DFT results

1. a-HfO₂ (6.7 OH/nm²), (cyclopentadienyl)tris(dimethylamido)hafnium adsorbed on a full inhibitor layer of pivalic acid (bound by tBuCOOH + OH* → C5H9O2* + H2O; 3.3 per nm²), less one molecule per cell,, 1.19 nm² cell: transition-state theory on ωB97M-V//r2SCAN+rVV10 (remark: not checked against measurements; one patch of a glass that a learned potential made; with estimated vibrations) Arrhenius activation energy of molecular desorption at 250 °C 1.15 eV, log10[k_des,mol (s⁻¹)] at 150 °C 5.4, log10[k_des,mol (s⁻¹)] at 250 °C 8.0, log10[k_des,mol (s⁻¹)] at 350 °C 9.8
2. bare copper(111), tetrakis(ethylmethylamido)hafnium adsorbed on a full inhibitor layer of pyridine (bound by pyridine → C5H4N* + ½ H2; 4.7 per nm²), less one molecule per cell,, 1.48 nm² cell: transition-state theory on r2SCAN+rVV10 (remark: not checked against measurements; with estimated vibrations) Arrhenius activation energy of molecular desorption at 250 °C 1.02 eV, log10 A (s⁻¹), molecular desorption, 250 °C 20.4, log10[k_des,mol (s⁻¹)] at 150 °C 8.2, log10[k_des,mol (s⁻¹)] at 250 °C 10.6, log10[k_des,mol (s⁻¹)] at 350 °C 12.1
3. a-Al₂O₃ (7.2 OH/nm²), MoO2Br2 adsorbed on a full inhibitor layer of acetylacetone (enol) (bound by Hacac + OH* → C5H7O2* + H2O; 3.6 per nm²), less one molecule per cell,, 1.11 nm² cell: transition-state theory on r2SCAN+rVV10 (remark: not checked against measurements; one patch of a glass that a learned potential made; the slab has a lower form; with estimated vibrations) Arrhenius activation energy of molecular desorption at 400 °C 1.06 eV, log10 A (s⁻¹), molecular desorption, 400 °C 17.9, log10[k_des,mol (s⁻¹)] at 250 °C 7.6, log10[k_des,mol (s⁻¹)] at 400 °C 10.0, log10[k_des,mol (s⁻¹)] at 550 °C 11.4
4. a-SiO₂ (4.1 OH/nm²), MoOF4 adsorbed on a full inhibitor layer of acetic acid (bound by AcOH + OH* → C2H3O2* + H2O; 3.4 per nm²), 1.45 nm² cell: transition-state theory on rev-vdW-DF2//r2SCAN+rVV10 (remark: not checked against measurements; one patch of a glass that a learned potential made; the slab has a lower form; with estimated vibrations) Arrhenius activation energy of molecular desorption at 400 °C 0.86 eV, log10[k_des,mol (s⁻¹)] at 250 °C 9.6, log10[k_des,mol (s⁻¹)] at 400 °C 11.5, log10[k_des,mol (s⁻¹)] at 550 °C 12.6
5. bare W(110), MoCl5 adsorbed on a full inhibitor layer of 1-hexene (bound by BuCHCH2 → C6H11* + ½ H2; 3.4 per nm²), 1.48 nm² cell: transition-state theory on optB88-vdW//r2SCAN+rVV10 (remark: not checked against measurements; it binds more strongly between the inhibitors; the adsorbed precursor is ionized, so this holds only at about one per cell; with estimated vibrations) Arrhenius activation energy of molecular desorption at 400 °C 1.99 eV, log10[k_des,mol (s⁻¹)] at 250 °C -2.3, log10[k_des,mol (s⁻¹)] at 400 °C 2.0, log10[k_des,mol (s⁻¹)] at 550 °C 4.7
6. bare Ru(0001), RuO4 adsorbed on a full inhibitor layer of 1,3-dimethylimidazol-2-ylidene (bound by IMe → C5H7N2* + ½ H2; 3.8 per nm²), 1.57 nm² cell: transition-state theory on rev-vdW-DF2//r2SCAN+rVV10 (remark: not checked against measurements; the adsorbed precursor is ionized, so this holds only at about one per cell; with estimated vibrations) Arrhenius activation energy of molecular desorption at 250 °C 1.78 eV, log10[k_des,mol (s⁻¹)] at 150 °C -5.8, log10[k_des,mol (s⁻¹)] at 250 °C -1.7, log10[k_des,mol (s⁻¹)] at 350 °C 1.0
7. Cu₂O(100) model of the Cu native oxide, with 5.6 bridging OH sites per nm², isopropoxodimethylaluminium adsorbed, 1.43 nm² cell: transition-state theory on optB88-vdW//r2SCAN+rVV10 (remark: not checked against measurements; includes a rearrangement of the surface) Arrhenius activation energy of molecular desorption at 250 °C 1.64 eV, log10[k_des,mol (s⁻¹)] at 150 °C 0.5, log10[k_des,mol (s⁻¹)] at 250 °C 4.2, log10[k_des,mol (s⁻¹)] at 350 °C 6.8, log10[k_des,mol (s⁻¹)] at 450 °C 8.6
8. TiN(100) (clean surface), bis(cyclopentadienyl)dihydridomolybdenum adsorbed on a full inhibitor layer of acetylacetone (enol) (bound by Hacac → C5H7O2* + ½ H2; 3.4 per nm²), 1.78 nm² cell: transition-state theory on r2SCAN+rVV10 (remark: not checked against measurements; with estimated vibrations) Arrhenius activation energy of molecular desorption at 250 °C 0.45 eV, log10 A (s⁻¹), molecular desorption, 250 °C 17.0, log10[k_des,mol (s⁻¹)] at 150 °C 11.6, log10[k_des,mol (s⁻¹)] at 250 °C 12.7
9. amorphous Si₂N₂O surface terminated with 1.7 NH₂, 3.4 OH and 3.4 NH groups per nm², (dimethylamino)trimethylsilane adsorbed, 1.18 nm² cell: transition-state theory on rev-vdW-DF2//r2SCAN+rVV10 (remark: not checked against measurements; one patch of a glass that a learned potential made; the slab has a lower form) Arrhenius activation energy of molecular desorption at 250 °C 0.62 eV, log10[k_des,mol (s⁻¹)] at 150 °C 10.7, log10[k_des,mol (s⁻¹)] at 250 °C 12.1, log10[k_des,mol (s⁻¹)] at 350 °C 13.1
10. disordered RuO₂ layer on Ru(0001), with 3.8 OH per nm² (a model of ruthenium's native oxide), HfCl4 adsorbed on a full inhibitor layer of (dimethylamino)trimethylsilane (bound by SiMe3(NMe2) + H* → SiC3H9* + C2H7N; 2.5 per nm²), less one molecule per cell,, 1.57 nm² cell: transition-state theory on rev-vdW-DF2//r2SCAN+rVV10 (remark: not checked against measurements; its electronic state is in doubt; one patch of a glass that a learned potential made; with estimated vibrations) Arrhenius activation energy of molecular desorption at 250 °C 2.04 eV, log10[k_des,mol (s⁻¹)] at 150 °C -5.5, log10[k_des,mol (s⁻¹)] at 250 °C -0.9, log10[k_des,mol (s⁻¹)] at 350 °C 2.2
11. wurtzite CoO(0001) with 5.7 bridging OH per nm² (a model of native cobalt oxide), bis(cyclopentadienyl)ruthenium adsorbed, 1.40 nm² cell: transition-state theory on optB88-vdW//r2SCAN+rVV10 (remark: not checked against measurements; this method nearly closes the oxide's gap) Arrhenius activation energy of molecular desorption at 250 °C 0.67 eV, log10[k_des,mol (s⁻¹)] at 150 °C 8.3, log10[k_des,mol (s⁻¹)] at 250 °C 9.8, log10[k_des,mol (s⁻¹)] at 350 °C 10.9, log10[k_des,mol (s⁻¹)] at 450 °C 11.6
12. hydroxylated m-ZrO₂(1̄11), bridging OH coverage 4.5 nm⁻², MoCl5 adsorbed on a full inhibitor layer of bis(dimethylamino)dimethylsilane (bound by SiMe2(NMe2)2 + H* → SiC4H12N* + C2H7N; 2.3 per nm²), less one molecule per cell,, 1.33 nm² cell: transition-state theory on HSE06-D3(BJ)//r2SCAN+rVV10 (remark: not checked against measurements; with estimated vibrations) Arrhenius activation energy of molecular desorption at 400 °C 3.97 eV, log10[k_des,mol (s⁻¹)] at 250 °C -20.5, log10[k_des,mol (s⁻¹)] at 400 °C -11.9, log10[k_des,mol (s⁻¹)] at 550 °C -6.5